## La3Rh7P4 in C2/m
r2SCAN meta-GGA results
volume: 17.1 Å^3/atom

## Sr-Au-Bi compound Sr4Au3Bi in I4/mmm
r2SCAN meta-GGA results
ħω_p (intraband, unscreened): 3.53 eV
unscreened plasma energy (minimum over polarisation directions): 3.37 eV
ħω of the lowest plasmon: 9.55 eV
localised surface plasmon Q factor (−ε1/ε2) for 633 nm light: 0.27
solar absorptance αs (opaque): 49 %
daylight transmission at 10 nm thickness: 31 %

## Mg3(BO3)2 in R-3c
HSE06 hybrid DFT results
theoretical smallest direct gap: 5.95 eV
theoretical band gap in the presence of spin-orbit coupling: 5.95 eV

## Pt-Cu-Zn compound PtCuZn2 in Pmmn
r2SCAN meta-GGA results
Pt 5d partial density of states at the Fermi level per eV per Pt atom: 0.24
Cu 3d partial density of states at the Fermi level per eV per Cu atom: 0.11
Zn 3d partial density of states at the Fermi level per eV per Zn atom: 0.008

## vanadium telluride V5Te4 in C2/m
r2SCAN meta-GGA results
V 3d partial density of states at the Fermi level per eV per V atom: 0.033
Te 5s partial density of states at the Fermi level per eV per Te atom: 0.00
Te 5p partial density of states at the Fermi level per eV per Te atom: 0.008

## C12H16FNO5 in P21
r2SCAN+rVV10 results
heat of formation: -0.41 eV per atom

## CuSnSbO6 in P42nm
r2SCAN meta-GGA results
electric field gradient Vzz at Cu: 0.40 ×10²¹ V/m²
EFG asymmetry parameter η at the Cu site: 0.79
Cu quadrupolar coupling magnitude: 2.11 MHz
highest nuclear quadrupole resonance frequency of copper: 1.16 MHz
electric field gradient Vzz at Sn: -5.38 ×10²¹ V/m²
EFG asymmetry parameter η at the Sn site: 0.98

## Na2HfGe2O7 in P-1
r2SCAN meta-GGA results
electric field gradient Vzz at Hf: -7.67 ×10²¹ V/m²
EFG asymmetry parameter η at the Hf site: 0.79
Hf quadrupolar coupling magnitude: 625 MHz
highest nuclear quadrupole resonance frequency of hafnium: 125 MHz

## Rb3Sr(PO4)2 in C2/m
r2SCAN shifted to the HSE06 gap results
principal refractive index at 589 nm (38° from a): 0.00
refractive index for 589 nm light polarised parallel to the b-axis: 1.58
RI at 589 nm (32° from the c axis): 1.63

## Ba-Rh-Au compound Ba12RhAu6 in R-3
r2SCAN meta-GGA results
rigidity modulus: 8.0 GPa
elastic modulus (E): 21.3 GPa
Poisson coefficient: 0.33
density ρ: 5.98 g/cm³
K: 20.6 GPa
universal elastic anisotropy (AU): 0.55

## La3Ag2Zn7 in R-3m
r2SCAN meta-GGA results
La 5d partial density of states at the Fermi level per eV per La atom: 1.16
La 4f partial density of states at the Fermi level per eV per La atom: 0.14
Ag 4d partial density of states at the Fermi level per eV per Ag atom: 0.046
Zn 3d partial density of states at the Fermi level per eV per Zn atom: 0.012

## DyAuPb in F-43m
r2SCAN meta-GGA results
average atomic basin volume of dysprosium from Bader analysis: 18.2 Å^3
average atomic basin volume of gold from Bader analysis: 28.5 Å^3
average atomic basin volume of lead from Bader analysis: 31.1 Å^3

## Chevrel-phase SnMo6Se8
r2SCAN meta-GGA results
elastic constant C15: -0.2 GPa

## Mo-Pd-Cu compound MoPd3Cu2 in P4/mmm
r2SCAN meta-GGA results
electronic density of states at the Fermi level N(EF): 0.62 per eV per atom

## Ba-Zn-Sn compound Ba2Zn5Sn in Cmcm
r2SCAN meta-GGA results
Sn 5p orbital occupancy per atom: 4.1
mean energy of the filled tin 5p states measured from the Fermi level: -1.55 eV

## Zr-Ni-Zn compound ZrNi8Zn3 in P3m1
r2SCAN meta-GGA results
magnetization M: 0.16 Bohr magnetons per atom